DFT results

Task: estimate the HSE06 hybrid DFT result for brucite magnesium hydroxide.
Answer: theoretical min. direct gap 6.45 eV